Calculated properties

According to PET-OMat-S+D3(BJ) (machine-learned potential), SnSiSe$_{4}$ (P$\bar{1}$) has a highest zone-centre vibration of the computed cell of 375.1 cm⁻¹.

At the DFT (PBEsol) level, Ga$_{2}$In$_{5}$As$_{2}$Sb$_{5}$ (R3m) shows a formation energy of -0.1 eV/atom.